- (001)-oriented MoSi2-type ZnTi2 surface, 5.4 Å thick: r²SCAN (remark: doubtful: it includes the strain energy of another functional's geometry) γ_surf 2.7 J/m²
- (010)-oriented Ga2InAl2P3As2 surface (Cm), 4.0 Å thick: GGA-PBE γ_surf 0.5 J/m²
- zinc-blende GaP (F-43m), (110) surface, 3.8 Å film: PBE+D4 (remark: doubtful: it includes the strain energy of another functional's geometry) γ_surf 0.9 J/m² [measured: surface energy 1.5 J/m² (single crystal, (110) face, indentation bend fracture)]
- (11-20)-oriented nickel trialuminide surface (R-3m), 8.4 Å thick: EAM (force field) γ_surf 1.3 J/m²